[LAK on r²SCAN geometries] InGaZnO₄ in a low-density amorphous state at 5.53 g/cm³, O atom (bonded to 2 In and 1 Zn at 1.96 to 2.06 Å), non-defective cell, melt-quench realization 6 (remark: such values missed their lab check; a learned potential made the glass): ¹⁷O quadrupolar coupling constant C_Q = 4.86 MHz
[r²SCAN ΔSCF on r²SCAN+rVV10 geometries] adsorbate-free CoSi₂(111) cut to expose an intact Si-Co-Si sandwich layer, surface Co atom (bonded to 7 Si, and to Al of the adsorbate; 0.6 Å below the adsorbate-free surface's top heavy atom) beside reacted AlMe2Cl (split into CH3AlCl (on Co and Si) and CH3 (on Si)), coverage 0.91 × 10¹⁴ cm⁻² (remark: its lab check passed, but had no case like this; its calibration, in a metal, may not carry over; other products may be lower): Co 2p3/2 BE (vs. E_F, one-point calibration to experiment) = 778.52 eV
[PBEsol on r²SCAN+rVV10 geometries] a free-standing (0001) film of 6 cation layers cut from wurtzite (P63mc) AlN, 2×2 cell, with 3 × (OH⁻ added on the positive face and H⁺ added on the negative face) per 33 Å² cell (remark: not checked against measurements; sensitive to the arrangement of H): vacuum level on the side the polarization points toward minus that on the opposite side = 1.56 eV
[r²SCAN-D4//PBE0-D3(BJ)] gas-phase reaction BH2(OiPr) → BH2(OH) + propene (remark: not checked against measurements): enthalpy of reaction at 298 K = 73.6 kJ/mol
[B3LYP-D4/C-PCM with no outer waters] [Mg(NH₃)(H₂O)₅]²⁺(aq), octahedrally coordinated, singlet spin state: highest vibrational wavenumber in the harmonic approximation = 3840 cm^-1
[rev-vdW-DF2//r²SCAN+rVV10] Ir(111) with 3.9×10¹⁴ F/cm² on its terrace, etch step *IrF3 + *F → IrF4(g) (the Ir is an adatom, and takes F from the terrace), simulation cell with a 1.02 nm² cross-section parallel to the surface (remark: not checked against measurements; a higher saddle may lie on the way; a structure isn't fully relaxed): activation energy = 0.80 eV, reverse activation barrier relative to the adsorbed products = 0.26 eV
[rev-vdW-DF2 on r²SCAN+rVV10 geometries] single Ca atom on freestanding GaSe monolayer with one Se vacancy in the top Se layer (remark: the same calculation in r2SCAN+rVV10 missed its lab check; a lower state that displaces an atom of the sheet isn't counted): E_bind at the most favourable binding site, free-atom reference, positive when bound = 2.55 eV, relative energy of the deepest site (zero: adatom on pristine sheet) = -1.04 eV
[rev-vdW-DF2] C_Si in δ-Ni₂Si(100) (Ni termination, depth 3.1 Å), axes chosen so that b < a < c (remark: this method missed its lab check on pure metals; the clean slab may be magnetic): substitution energy E_subst with CH₄ gas minus 2 H₂ as the C source and solid Si as the Si sink = 4.25 eV
[LAK on r²SCAN geometries] amorphous In-Ga-Zn-O (In:Ga:Zn = 3:1:2), O atom (bonded to 1 In, 1 Ga and 2 Zn; 3.82 Å from the defect) at interstitial H (charge +1; as a hydroxyl; nearest metals In at 2.5 Å, Zn at 2.5 Å, Zn at 2.5 Å, Ga at 2.7 Å and Ga at 3.0 Å) (remark: such values missed their lab check; a learned potential made the glass): ¹⁷O quadrupolar coupling constant C_Q = 2.79 MHz
[DD-r²SCAN] MgO (space group Fm-3m), B on Mg's site next to a vacancy of O, in its lowest form at each charge (remark: not checked against measurements): E(3+/2+) - E_VBM = 3.76 eV, dε(+3/+2)/dP, referenced to the VBM = -26 meV/GPa, rate of change with pressure of E_C − E_T for the (+3/+2) level = 91 meV/GPa
[r²SCAN + a Boltzmann size-effect model] NaTl-type LiZn (space group Fd-3m), (001) top surface, current in that plane and perpendicular to [110], single crystal with fully diffuse surfaces (remark: not checked against measurements; its bulk resistivity comes from a calculation that missed its lab check): resistivity of a 5 nm wide square wire at 295 K = 24.6 μΩ·cm, resistivity of a 10 nm wide square wire at 295 K = 15.7 μΩ·cm, resistivity of a 20 nm wide square wire at 295 K = 11.2 μΩ·cm
[PBEsol on rescaled r²SCAN geometries] Ta (space group Im3̄m), freestanding nanowire (growth direction [110], diameter 0.83 nm), 14 atoms per period (remark: functionals differ widely on its moments): density of states at the Fermi level = 1.30 states/(eV atom)
[RPBE] As substitutional for Si at the C11b MoSi₂ (211) twin boundary, area per solute atom of 0.85 nm² (remark: not checked against measurements): Rice-Wang ΔW_sep per solute, most favorable free-surface site on either side of the fracture (< 0 embrittling) = -1.20 eV
[rev-vdW-DF2] elementary step Ta(NH)Cl₅* → Ta(HCl)NCl₄* on the N termination of ε-TaN(101̄1) (remark: this method missed its lab check; the path may rise further; only an estimate, as no saddle converged; the top lies below the separated reactants or products): intrinsic activation energy of the surface step, from the adsorbed reactant = 0.62 eV
[scalar-relativistic r²SCAN] isolated neutral F–Mg diatomic system, lowest-energy state found, separate α and β spatial orbitals (remark: the basis may hold a barely bound electron too tightly): difference between the numbers of majority- and minority-spin electrons at 0.125 Å = 1
[harmonic transition-state theory on rev-vdW-DF2] loss of the cyclic CCHCHCHCHCH ligand from adsorbed Ru(cyclo-CCHCHCHCHCH) to the Ru(0001) surface, leaving Ru* (remark: this method missed its lab check on barriers): log10 of the forward rate constant in s⁻¹ at 200 °C = 9.3, log10 of the forward rate constant in s⁻¹ at 300 °C = 9.9, log10 of the forward rate constant in s⁻¹ at 400 °C = 10.4, log10 k_b (s⁻¹ per site, unit coverages) at 300 °C = 10.2